Calculated properties

- AlN(0001) surface with three F atoms per four surface Al atoms, surface Al atom (bonded to 3 N; 2.1 Å below the adsorbate-free surface's top heavy atom) beside intact adsorbed pyridine, surface concentration Γ = 1.00 nm⁻²: PBEsol ΔSCF on r2SCAN+rVV10 geometries (remark: its lab check passed, but had no case like this; the slab has an unscreened polarization field; the slab's own field lowers the top's lines by roughly 0.55 eV against the substrate's; a bond of the surface opens) core-level Al 2p3/2 binding-energy shift (relative to the substrate's own line) 0.50 eV
- hydroxylated α-Al2O3(0001) (15.3 bridging OH/nm²), Al atom (in C3H7AlO; bonded to O, and to 3 O of the surface) of the adsorbed product of the step O-H* + O-AlMe(OiPr)* → (O)2Al(OiPr)* + CH4 (earlier: AlMe2(OiPr) monomer binds at O-H and loses Me as CH4), surface concentration Γ = 0.73 nm⁻²: PBEsol ΔSCF on r2SCAN+rVV10 geometries (remark: its lab check passed, but had no case like this; the product may have lower forms) core-level Al 2p3/2 binding-energy shift (relative to the substrate's own line) -0.08 eV